Calculated properties

At the GGA-PBE level, the α-nickel(II) sulfide(10-10) surface (11.9 Å film) shows a mean distance to the nearest neighbour of 2.341 Å, a distance between the film's outermost nuclei of 10.82 Å and a shortest distance between two atoms of 2.326 Å.

At the GGA-PBE level, the MnP-type vanadium monosulfide(100) surface (5.8 Å film) shows a mean distance to the nearest neighbour of 2.302 Å, a distance between the film's outermost nuclei of 6.166 Å and a shortest distance between two atoms of 2.273 Å.

At the GGA-PBEsol level, the europium hexaboride(110) surface (Pm-3m) (5.8 Å film) shows a mean distance to the nearest neighbour of 1.845 Å, a distance between the film's outermost nuclei of 4.646 Å and a shortest distance between two atoms of 1.633 Å.

According to GGA-PBEsol, the (110) surface of TiAuCu2 (P4/mmm) (8.9 Å film) has a mean distance to the nearest neighbour of 2.582 Å, a distance between the film's outermost nuclei of 6.766 Å and a shortest distance between two atoms of 2.535 Å.

At the GGA-PBEsol level, the AgTlSe2(11-20) surface (R3m) (6.5 Å film) shows a mean distance to the nearest neighbour of 2.564 Å, a distance between the film's outermost nuclei of 4.927 Å and a shortest distance between two atoms of 2.504 Å.

According to GGA-PBE, a (001)-oriented film of palladium (about 10 Å thick, with Au for the outermost Pd) has a mean distance to the nearest neighbour of 2.786 Å, a height between the outermost atoms of 8.153 Å and a distance from a replaced site to the nearest atom of the rest of the film of 2.873 Å.

At the GGA-PBEsol level, the CoPtAl2(010) surface (Pmc2_1) (10.3 Å film) shows a mean distance to the nearest neighbour of 2.415 Å, a distance between the film's outermost nuclei of 9.002 Å and a shortest distance between two atoms of 2.347 Å.

At the GGA-PBEsol level, the (001) surface of rock-salt NbC (Fm-3m) (6.7 Å film) shows a mean distance to the nearest neighbour of 2.153 Å, a distance between the film's outermost nuclei of 4.587 Å and a shortest distance between two atoms of 2.076 Å.

According to PBE+D3(BJ), a 2D form of TiVTe4 (P2/m) (2 layers) has a mean distance to the nearest neighbour of 2.710 Å, a height between the outermost atoms of 9.978 Å and a mean spacing of the layers of 6.445 Å.

At the GGA-PBE level, the TiPtSi(110) surface (F-43m) (8.3 Å film) shows a mean distance to the nearest neighbour of 2.478 Å, a distance between the film's outermost nuclei of 6.296 Å and a shortest distance between two atoms of 2.416 Å.

According to GGA-PBEsol, the ScInO3(0001) surface (R-3) (9.6 Å film) has a mean distance to the nearest neighbour of 2.054 Å, a distance between the film's outermost nuclei of 7.249 Å and a shortest distance between two atoms of 1.980 Å.

At the GGA-PBE level, the LaPtGe(110) surface (I4_1md) (7.6 Å film) shows a mean distance to the nearest neighbour of 2.677 Å, a distance between the film's outermost nuclei of 6.099 Å and a shortest distance between two atoms of 2.445 Å.